Calculated properties

When a ferroelectric o-phase (Pca21) Hf0.5Zr0.5O2 (001) layer between two grounded Ti-terminated TiN (111) contacts (8 cation planes thick, ordered alloy, rock-salt TiN strained to fit the film, abrupt single-domain model, polarization counted from cubic fluorite, polarized from bottom to top, with one O vacancy in the outermost layer at the top interface, one per 79 Å², neutral cell) is calculated with RPBE on r²SCAN+rVV10 geometries (remark: not checked against measurements; the film became distorted at an interface), the uncorrected vacancy formation energy referenced to O2 at 0 K is 4.62 eV.
When a shorted FeCAP made of (111)-oriented Pca21 Hf0.5Zr0.5O2 and Ru(0001) electrodes (6 cation planes thick, ordered alloy, hcp Ru strained to fit the film, abrupt single-domain model, polarization counted from cubic fluorite, polarized from bottom to top, with one O vacancy in the outermost layer at the top interface, one per 45 Å², neutral cell) is calculated with r²SCAN+rVV10 (remark: not checked against measurements), the uncorrected vacancy formation energy referenced to O2 at 0 K is 4.13 eV, the Bader electron transfer ΔN (defect → bottom-electrode atoms) is 0.03 and the excess Bader electron count due to the defect, summed over the top electrode's own atoms is 0.79.